Simulation summary

crystal & symmetry & functional & result \\
\hline
Ga$_{2}$Hf$_{5}$C$_{3}$ & R-3m & r2SCAN & mean phonon frequency (Hf) 150 cm-1; mean phonon frequency (Ga) 127 cm-1; mean phonon frequency (C) 581 cm-1 \\
Ba$_{7}$FeB$_{6}$O$_{18}$ & R-3 & r2SCAN+U & mean phonon frequency 426 cm-1; Debye temperature of the mean phonon frequency 817 K; widest phonon gap 222 cm-1; zero point energy 79.2 meV/atom; isochoric specific heat at 298 K 0.414 J/(g K) \\
tetragonal LiIO$_{3}$ & - & r2SCAN & mean phonon frequency (Li) 403 cm-1; mean phonon frequency (I) 189 cm-1; mean phonon frequency (O) 409 cm-1 \\
U$_{3}$MnRb$_{2}$O$_{11}$ & R-3c & r2SCAN+U & mean phonon frequency (Rb) 99 cm-1; mean phonon frequency (Mn) 166 cm-1; mean phonon frequency (U) 155 cm-1; mean phonon frequency (O) 375 cm-1 \\
Ga$_{4}$MnZnS$_{8}$ & C2 & r2SCAN & mean phonon frequency (Zn) 143 cm-1; mean phonon frequency (Mn) 168 cm-1; mean phonon frequency (Ga) 183 cm-1; mean phonon frequency (S) 264 cm-1 \\
KBiSe2 & R-3m & r2SCAN+rVV10 & mean phonon frequency (K) 120 cm-1; mean phonon frequency (Bi) 72 cm-1; mean phonon frequency (Se) 117 cm-1 \\
ZrRhSn & P-62c & r2SCAN & mean phonon frequency (Zr) 144 cm-1; mean phonon frequency (Rh) 144 cm-1; mean phonon frequency (Sn) 145 cm-1 \\
AgNa$_{3}$S$_{2}$ & Ibam & r2SCAN & mean phonon frequency (Na) 167 cm-1; mean phonon frequency (Ag) 83 cm-1; mean phonon frequency (S) 209 cm-1 \\
UNaO$_{3}$ & Pnma & r2SCAN+U & mean phonon frequency (Na) 165 cm-1; mean phonon frequency (U) 153 cm-1; mean phonon frequency (O) 342 cm-1 \\
MnSr$_{2}$SbO$_{6}$ & I4/m & r2SCAN+U & mean phonon frequency (Sr) 134 cm-1; mean phonon frequency (Mn) 280 cm-1; mean phonon frequency (Sb) 248 cm-1; mean phonon frequency (O) 401 cm-1 \\
ZnCaGe$_{2}$N$_{4}$ & I-4 & r2SCAN & mean phonon frequency (Ca) 239 cm-1; mean phonon frequency (Zn) 158 cm-1; mean phonon frequency (Ge) 274 cm-1; mean phonon frequency (N) 551 cm-1 \\
V$_{6}$SrO$_{11}$ & Cc & r2SCAN+U & mean phonon frequency (Sr) 109 cm-1; mean phonon frequency (V) 288 cm-1; mean phonon frequency (O) 432 cm-1 \\
CaRbSb & P4/nmm & r2SCAN+rVV10 & mean phonon frequency (Rb) 58 cm-1; mean phonon frequency (Ca) 168 cm-1; mean phonon frequency (Sb) 88 cm-1 \\
CrBF$_{5}$ & C2/c & r2SCAN+U & mean phonon frequency (Cr) 226 cm-1; mean phonon frequency (B) 900 cm-1; mean phonon frequency (F) 338 cm-1 \\
ZnCuAgF$_{6}$ & P-31c & r2SCAN & mean phonon frequency (Ag) 105 cm-1; mean phonon frequency (Cu) 262 cm-1; mean phonon frequency (Zn) 181 cm-1; mean phonon frequency (F) 274 cm-1 \\
Nb$_{2}$CrO$_{6}$ & P4$_{2}$/mnm & r2SCAN+U & mean phonon frequency (Cr) 311 cm-1; mean phonon frequency (Nb) 215 cm-1; mean phonon frequency (O) 431 cm-1 \\